Computed values

| Formula | Space group | Theory | Formation energy [eV/atom] |
|---|---|---|---|
| YPd6Sn | Fm-3m | DFT-r2SCAN | -0.68 |
| rhombohedral Hf<sub>8</sub>ScY<sub>11</sub>Rb<sub>4</sub>O<sub>36</sub> | R-3m | r2SCAN+rVV10 | -3.65 |